## orthorhombic C₃H₂₀N₄O₁₀ (Fmm2), at 4 GPa
optB86b-vdW results
remark: doubtful
hole conductivity effective mass (directional harmonic mean): 4.956 mₑ

## trigonal KNiRhCl₆ (P-31c)
r2SCAN results
remark: doubtful: it includes the strain energy of another functional's geometry
enthalpy of formation: -1.23 eV atom⁻¹

## monoclinic ferrocene (C₁₀H₁₀Fe), at 2 GPa
HSE06+D3(BJ) results
calculated min. direct gap: 4.945 eV

## CuNiAl (P3m1)
r2SCAN results
B_0: 147 GPa

## monoclinic PtI₂Br (C2/c), -1% biaxial strain in the (001) plane
PBEsol results
remark: doubtful: it relaxed to a cell whose proportions differ from the given one's by over 8%
energy relative to the unstrained structure: 0.683 meV atom⁻¹
⟨σ_∥⟩ (tension positive): -0.314 GPa

## rhombohedral InAlO₃ (R3c), -1% biaxial strain in the (0001) plane
PBEsol results
conduction-band effective mass: 0.29 mₑ

## WC-type MoC, -1% uniaxial strain along [1-100]
LDA results
atomic volume: 9.9 Å³ per atom

## trigonal La₃YLu₂O₉ (P3m1), -3% biaxial strain in the (10-10) plane
HSE06 results
calculated energy band gap: 5.17 eV

## tetragonal NiPdAuZn₃ (I4/mmm), +0.75% biaxial strain in the (110) plane
PBEsol results
atomic volume: 13.6 Å³ per atom

## orthorhombic La₃NbO₇ (Pnma), +2.4% biaxial strain in the (100) plane, other dimensions held
r2SCAN results
calculated energy band gap: 3.53 eV
measured: unstrained La3NbO7 (phase not stated): band gap = 3.9 eV (powder)

## trigonal La₃In₂Ga (P-3m1), +0.8% biaxial strain in the (11-20) plane
PBEsol results
atomic volume: 28.6 Å³ per atom

## orthorhombic ordered Mg₀.₅Zn₀.₅Se (Aem2)
MS2 results
calculated energy band gap: 2.39 eV

## TaNbB3 (Amm2), +1.5% uniaxial strain along [010]
MACE-MPA-0 (machine-learned potential) results
atomic volume: 10.3 Å³ per atom

## rhombohedral Sb₄S₃ (R-3m)
r2SCAN+rVV10 results
calculated energy band gap: 0.00 eV

## La4O3 (I4/mmm), +1% biaxial strain in the (001) plane
PBEsol results
electronic DOS in a window of about ±0.2 eV centered on the Fermi energy: 0.742 states/eV per atom
energy relative to the unstrained structure: 2.631 meV atom⁻¹
⟨σ_∥⟩ (tension positive): 1.876 GPa

## tetragonal Zn₄Cu₃ (I4/mmm), +3% uniaxial strain along [110]
PBEsol results
atomic volume: 12.7 Å³ per atom

## tetragonal IrWO₄ (I4₁md)
r2SCAN results
enthalpy of formation: -1.49 eV atom⁻¹

## tetragonal MgZnHg₂Te₄ (I-42m)
HSE06 results
atomic volume: 33.3 Å³ per atom

## Mg2CdGeS4 (Cm), +3% biaxial strain in the (001) plane
vdW-DF-C09 results
remark: doubtful
energy relative to the unstrained structure: 16.44 meV atom⁻¹
⟨σ_∥⟩ (tension positive): 4.347 GPa

## rhombohedral SbGa₄NAs₄ (R3m)
r2SCAN results
crystal density: 5.504 g/cm3
mean nearest-neighbour distance: 2.345 angstrom
unit-cell parameter a: 4.011 angstrom
unit-cell parameter c: 46.40 angstrom
average of the 3 shortest interatomic distances from the Sb site: 2.323 angstrom

## hexagonal CdAg₃ (P6₃/mmc), +1.5% biaxial strain in the (0001) plane, other dimensions held
HSE06 results
calculated energy band gap: 0.00 eV

## orthorhombic C₃H₃BrO₂ (Cmc2₁), at 2 GPa
r2SCAN+rVV10 results
absorption edge at α = 10 μm⁻¹: 3.170 eV
reflectivity at 589 nm: 12.02 %
index of refraction at 589 nm: 2.062
imaginary refractive index (589 nm): 0.000
index of refraction at 193 nm: 1.794
imaginary refractive index (193 nm): 0.875

## tetragonal ScRhPtSn (I-4m2), +1.5% biaxial strain in the (110) plane
r2SCAN results
ε_zz (z normal to the (110) plane): -0.900 %

## BaPb3O4 (Cmmm)
mBEEF results
calculated energy band gap: 0.62 eV